Computed values

rev-vdW-DF2 run on CHCHCO adsorbed on Ru(0001) finished: shortest C–Ru bond length between adsorbate and surface = 2.04 Å, shortest O–Ru bond length between adsorbate and surface = 2.09 Å, maximum C-H bond length within the adsorbate = 1.13 Å, longest C–C bond in the adsorbed species = 1.45 Å, r(C–O) within the adsorbate = 1.31 Å
rev-vdW-DF2 run on reaction Ir(C2H4)2Cp(g) + 6 chd(g) → Ir(s) + 7 C6H6(g) + 7/2 H2(g) + 3 CH4(g), chd: 1,3-cyclohexadiene (remark: this method missed its lab check, putting depositions too far uphill) finished: ΔE_elec of reaction = -5.56 eV, Δ_rG at 200 °C, p_i = 1 bar for every gas = -10.05 eV, Δ_rG at 300 °C, p_i = 1 bar for every gas = -10.80 eV, Δ_rG at 400 °C, p_i = 1 bar for every gas = -11.57 eV
DFT (r2SCAN) run on wurtzite Al0.83Sc0.17N with Gd on 12.5% of the cation sites, stress-free, one quasi-random Al34Sc8Gd6N48 cell, uniform polarization reversal through the layered hexagonal structure (remark: not checked against measurements) finished: ferroelectric switching energy barrier = 173.1 meV per formula unit, total energy change on polarization reversal with the dopant configuration frozen = -0.7 meV per formula unit
rev-vdW-DF2 run on an adlayer of OH on Si-terminated TaSi2(10-12), 1.53 nm² cell (remark: not checked against measurements) finished: average formation energy per adsorbate at a coverage of 0.7 nm⁻², relative to gas-phase H2O and H2 = -1.17 eV, average formation energy per adsorbate at a coverage of 2.0 nm⁻², relative to gas-phase H2O and H2 = -1.16 eV
r2SCAN+rVV10 run on a shorted capacitor of polar (Pca21) Hf0.5Zr0.5O2 (001) between Si-ended CoSi2(001) electrodes, 8 cation planes thick, ordered alloy, fluorite-type CoSi2 strained to fit the film, abrupt single-domain model, polarization counted from cubic fluorite, with 1 O removed for each outermost cation at its top interface, polarized away from the top interface (remark: not checked against measurements; the electrode is strained by up to 5.1%) finished: polarization along the film normal for the mid-film structure at zero electric field, with respect to cubic fluorite = 55.4 μC cm⁻², electric displacement field at the center of the film = 55.4 μC cm⁻², out-of-plane lattice strain in the center of the film relative to bulk under the same in-plane strain = -0.1 %
r2SCAN+rVV10//rev-vdW-DF2 run on elementary step *SiI2CH2CHCH2 → *SiICH2CHCH2 + *I on the Ni/Si-terminated (010) facet of NiSi in the cell setting with b < a < c (remark: the same calculation in rev-vdW-DF2 missed its lab check) finished: activation energy from the adsorbed reactant = 0.31 eV
r2SCAN+rVV10 run on m-phase ZrO2 (P21/c) containing scandium at 6.25% and molybdenum at 3.12% of all cations, σ = 0, single SQS configuration, Zr29Sc2MoO64 finished: effective coordination number of O = 3.4, average bond distance of O to its bonded neighbors = 2.131 Å
transition-state theory on r2SCAN on r2SCAN+rVV10 geometries run on amorphous-phase Al2O3, one H2 molecule (remark: not checked against measurements; a learned potential made the glass; uncertain by an order of magnitude or more; a real film may be far more permeable) finished: lg P at 25 °C (permeability P in mol/(m·s·Pa), dilute permeant, median over 5 cells) = -52.7, lg P at 200 °C (permeability P in mol/(m·s·Pa), dilute permeant, median over 5 cells) = -38.3, lg P at 400 °C (permeability P in mol/(m·s·Pa), dilute permeant, median over 5 cells) = -31.1
r2SCAN + defect scattering theory run on CoSi2 (cobalt disilicide) (Fm-3m), Cl_i defect (remark: not checked against measurements; a host atom left its site as it relaxed; may depend on the cell's size) finished: dρ_0/dc (c → 0) = 19.7 μΩ cm per at.%
hybrid DFT (HSE06) run on InGaZnO4 (indium gallium zinc oxide) (P2/m), V_O-V_Zn, cation-ordered structure, O site coordinated by 2 Ga + 2 Zn, average distance 1.99 Å, total magnetic moment 0 μB for q = +2 and 1 μB for q = +1, metastable configuration for q = +2 (remark: may be a broken-symmetry spin state; one charge is never the lowest (negative U); such values missed their lab check) finished: 1D effective phonon energy ħΩ, charge +2, +2/+1 CCD = 23 meV, Franck–Condon relaxation energy in charge state +1 after a vertical transition from charge state +2 = 1.13 eV, S_HR in charge state +1, from the geometry of charge state +2 = 36, 1D effective phonon energy ħΩ, charge +1, +2/+1 CCD = 27 meV, free-to-bound emission linewidth at 0 K (electron capture in charge state +2) = 0.38 eV
PBEsol ΔSCF on HSE06 geometries run on a-Al2O3 on a-SiO2, Al atom (bonded to 4 O at 1.73 to 1.84 Å; 3.1 Å from the defect's centre; 2.9 Å into the amorphous Al2O3 from the interface) at interstitial H (charge -1; 2.2 Å into the amorphous Al2O3 from the interface) in a stack (remark: atoms' shifts narrowly missed their lab check; one small model of the interface; includes a wider rearrangement of the stack; the frozen core made Al's shifts 12% off in test molecules) finished: ΔBE(Al 2p) vs. the interior mean of defect-free amorphous Al2O3 = 0.19 eV, Al 2p initial-state shift with respect to the average binding energy in the interior of the amorphous Al2O3 without the defect = 0.08 eV, Al 2p binding energy shift arising from final-state effects, relative to the average line inside the amorphous Al2O3 in the absence of the defect = 0.11 eV
PBEsol + Boltzmann transport with a constant mean free path run on TaRhP (Pnma), DFT-r2SCAN optimised structure, b_0 < a_0 < c_0 (remark: the same calculation in r2SCAN missed its lab check) finished: apparent Hall density at T = 295 K based on the magnitude of the average R_H = 2.01 ×10²² cm⁻³, Hall mobility per nanometre of carrier mean free path (T = 295 K) = 2.01 cm²/Vs
BEEF-vdW on rev-vdW-DF2 geometries run on (001) face of bare monoclinic WO3, ordered monolayer of the phosphonic acid C11H25O4P (R-PO(OH)2 → RPO3H* + H*, R = 11-hydroxyundecyl, H* on a surface anion), molecular coverage 1.84 nm⁻², 1 per periodic cell (remark: not checked against measurements; protons moved, so the layer isn't quite the equation's product) finished: reaction energy per molecule relative to the uncoated surface and gas-phase molecules (negative = favorable) = -2.22 eV
DFT (r2SCAN) run on substitutional F at the O site in a-InGaZnO with In:Ga:Zn = 5:1:3, n-type limit (E_F at the CBM), chemical potentials set by ½F2 and ½O2, original first shell of the O site: Zn at 1.99 Å, In at 2.05 and 2.09 Å (remark: a learned potential made the glass; not checked against measurements; one site in one model) finished: formation energy in charge state +1 = -1.89 eV
r2SCAN+rVV10 run on initially bare m-ZrO2(-111) after adsorption of 6.8 HBr/nm², removal of one surface atom as ZrBr4(g), in-plane supercell area: 1.33 nm2 (remark: not checked against measurements; a rebuilt layer, which a real surface needn't reach; an upper bound) finished: minimum removal energy over the sites sampled, any ligands coming from the surface = 4.60 eV
ωB97M-V//r2SCAN+rVV10 run on otherwise H-covered Si(001)-2×1, reaction SiH3CH3(g) → SiH2CH3* + H* (dissociative adsorption; SiH2CH3 goes to the Ge atom and H to the Si atom) at the two atoms of one dimer (bare Si and bare Ge), 2.36 nm² cell (remark: not checked against measurements) finished: adsorption energy before reaction (negative if bound) = -0.60 eV, E(product) − E(separated reactants) = -2.30 eV
RPBE//r2SCAN+rVV10 run on Pt(111) with a terrace F density of 0.9 per nm², etch step *PtF + *F → PtF2(g) (the Pt is an adatom, and takes F from the terrace), in-plane supercell area: 1.07 nm2 (remark: not checked against measurements; its electronic state is in doubt; the product is barely a minimum) finished: reverse barrier from the adsorbed products = 0.09 eV
RPBE//rev-vdW-DF2 run on reaction 2 AlH3(N(CH3)3)(g) + MoI4(g) → Mo(s) + 2 AlHI2(g) + 2 N(CH3)3(g) + 2 H2(g) (remark: this method missed its lab check, putting depositions too far uphill) finished: ΔE_elec of reaction = -2.17 eV, Δ_rG at 200 °C, p_i = 1 bar for every gas = -4.23 eV, Δ_rG at 300 °C, p_i = 1 bar for every gas = -4.62 eV, Δ_rG at 400 °C, p_i = 1 bar for every gas = -5.01 eV
r2SCAN-D4//ωB97X-D3(BJ) run on gas-phase dissociative ionization e⁻ + SeMe(vinyl) → SeMe⁺ + C2H3 + 2 e⁻ (remark: not checked against measurements) finished: thermochemical onset at 0 K = 11.79 eV
ωB97X-D3(BJ) run on gas-phase ligand exchange Ir(EtCp)(chd) + Al(CH3)3 → Ir(CH3)(chd) + Al(EtCp)(CH3)2, chd: 1,3-cyclohexadiene finished: interatomic distance R(Ir-C) of the newly created bond in the first product = 2.05 Å, Mayer bond order between the newly bonded Ir and C atoms in the first product = 0.97, Hirshfeld partial charge on the Ir atom of the first product = 0.17 e, d(Al–C) of the new bond in the second product = 2.25 Å, Mayer's bond order for the new aluminum-carbon bond in the second-listed product = 1.87, Hirshfeld (stockholder) charge on the second product's Al atom = 0.48 e
DFT (r2SCAN) run on Mo(110)/a-Al2O3/Mo(110) stack with 6.2 extra O atoms per nm², Mo atom (bonded to 2 O at 2.06 to 2.15 Å and 6 Mo at 2.51 to 3.19 Å; in the electrode's outer plane) in a stack (remark: one small model of the interface; the stack has a lower, rebuilt form) finished: q_Bader(Mo) in the ground state = 0.59 e
r2SCAN+rVV10//rev-vdW-DF2 run on SiCl* → Cl* + Si* on the Si-terminated (10-12) surface of NbSi2 (remark: not checked against measurements) finished: ΔE_rxn (species adsorbed separately) = -0.10 eV
ωB97M-V without VV10//ωB97X-D3(BJ) run on gaseous (CF3)2CHOH, name: hexafluoroisopropanol finished: net dipole moment = 0.54 D, rotationally averaged electronic polarisability in the static limit = 7.17 Å3
HSE06//r2SCAN+rVV10 run on AlN(10-10), with one OH on each top Al and one H on each top N, after adsorbing 1.1 HCl per nm², in-plane supercell area: 0.93 nm2 (remark: the starting surface has a lower form) finished: highest occupied state of the slab's upper half relative to the vacuum level = -7.89 eV, lowest unoccupied eigenvalue of the upper half of the slab, aligned to the vacuum level = -2.00 eV